Calculated properties

crystal & space group & system & theory & remark & static permittivity \\
\hline
Ba2CdWO6 & I4/m & - & r²SCAN & - & 27.3 \\
scheelite YNbO4 & - & under uniaxial strain of +1.5% in the [001] direction, other dimensions fixed & r²SCAN & - & 18.0 \\
KNa2As & Immm & - & r²SCAN & doubtful & 15.2 \\
CsNa2As & Fm-3m & - & GGA-PBEsol & doubtful & 34.5 \\
Rb2AcLaSe4 & P2/m & - & r²SCAN & - & 11.4 \\
AlB2N2P & I-4m2 & - & GGA-PBEsol & doubtful & 11.4 \\
Cs2Rb2K3NaS4 & Fmm2 & - & r²SCAN & - & 9.5 \\
Mg2CdZnSe4 & I-42m & - & r²SCAN & - & 8.1 \\
CsRbLi4F6 & Cmmm & - & r²SCAN & - & 9.3 \\
CdBeSSe & Cm & - & GGA-PBEsol & - & 9.9 \\
NaAsS2 & Cc & - & GGA-PBEsol & - & 9.6 \\
K3TaS2Se2 & Fmm2 & on the lattice of Rb3TaS2Se2 & GGA-PBEsol & - & 9.6 \\
ScCuSe2 & P-421m & - & r²SCAN & doubtful & 22.2 \\
BaAl2O4 & C2 & - & GGA-PBEsol & - & 16.4 \\
B2CS & I-42d & - & r²SCAN & - & 8.9 \\
MgCdSe2 & P-4m2 & (100)-plane biaxial strain: +1.5%, cell clamped out of plane & r²SCAN & - & 8.5 \\